First-principles data

Q: What does optB88-vdW//rev-vdW-DF2 give for the loss of one O atom from adsorbed MoO2I2 to the Mo(110) surface, leaving MoOI2* and O*, at an oxygen precoverage of 10.7 atoms per nm² (surface cell area 1.12 nm²) (remark: the same calculation in rev-vdW-DF2 missed its lab check on clean surfaces' barriers; the layer has a lower arrangement that the search missed; the barrier may be far too high, as the path may not begin at the reactant's lowest pose; the layer rearranges into a higher form than its reference, and a lower one may exist)?
A: The apparent activation barrier, referenced to the gas-phase reactant is -2.73 eV and the ETS(covered) − ETS(clean), both relative to the gas phase is 3.01 eV.

Task: estimate the RPBE//rev-vdW-DF2 result for the reaction RuCp2* → Ru(Cp)* + (Cp)* on Ru(10-15) precovered with 8.9 CO per nm² (surface cell area 1.69 nm²) (remark: the saddle has no imaginary mode on a rigid slab; any barrier to entering the layer is left out).
Answer: apparent activation barrier, referenced to the gas-phase reactant 3.91 eV

Task: estimate the RPBE//rev-vdW-DF2 result for HCHO* → HCO* + H* on Ir(111) precovered with 2.9 PF3/nm² (surface cell area 1.03 nm²) (remark: any barrier to entering the layer is left out; the saddle is mainly another motion than the bond's breaking).
Answer: apparent activation barrier, referenced to the gas-phase reactant -0.11 eV

Q: What does RPBE//rev-vdW-DF2 give for RhF6* → RhF5* + F* on Rh(111) precovered with 6.0 CH3/nm² (surface cell area 1.01 nm²) (remark: the search may have missed a lower arrangement of the layer; any barrier to entering the layer is left out)?
A: The apparent activation barrier, referenced to the gas-phase reactant is -2.30 eV.